Simulation summary

Compound  Symmetry  Functional  avg. Im ε_inter for λ from 800 to 2500 nm
Zr₃Ni₂In₃  P6̄2m, #189  r²SCAN  32
Sr₂Au₆ZnGe  C2/m, #12  r²SCAN  43
NiRu₂PtAl₄  R3̄m, #166  r²SCAN  26
Nb₂Se₂S  P2₁/m, #11  r²SCAN  16
LaRuPd2Ga4  R-3m  r²SCAN  22
La₅SbSe₄  I4/mmm, #139  r2SCAN+rVV10  4.8
Sc₃Pt₇Si₄  C2/m, #12  r²SCAN  33
Ir₂FeAl  P4/mmm, #123  r²SCAN  28
TiTaN  Pnma  r²SCAN  41
ZrInAl  I4₁/amd, #141  r²SCAN  33
Pt6B  C2/c  r²SCAN  47
BaTaO3  Pm-3m  r²SCAN  0.22
MoCoZn  I4mm  r²SCAN  31
Zr₉Pt₁₁  I4/m, #87  r²SCAN  45
YMg₂Au₈  C2/m, #12  r²SCAN  49
Au₈Ga₃  Cmmm, #65  r²SCAN  48
La₆SbSe₃S₂  C2/m, #12  r2SCAN+rVV10  9.9
Pd₂ZrSb  P6₃/mmc, #194  r²SCAN  21
Au₇Ga₃  P6₃mc, #186  r²SCAN  50
Hf₂ZrTiN  P4/mmm, #123  r²SCAN  33
NbZnGa₂  I4̄m2, #119  r²SCAN  17
Rh₂FeSi  Cmcm, #63  r²SCAN  28
Y₃ZnAl₂  P4/mmm, #123  r²SCAN  20
Hf3Ga3Al  Cmcm  r²SCAN  25
LaPtAs  P6₃/mmc, #194  r²SCAN  20
Ba₂Pd₆As₃  P6̄2m, #189  r²SCAN  28
Cr₂MnZn  P4mm, #99  r²SCAN  14
Ca3Au2Ge4  C2/m  r²SCAN  23
Sn₂GeAsP₂  Fmm2, #42  r²SCAN  12
Ir₂ZrGa  I4/mmm, #139  r²SCAN  5.9
UMnAl₂  Cmcm, #63  r²SCAN  26
ZrAsS  Immm, #71  r²SCAN  9.4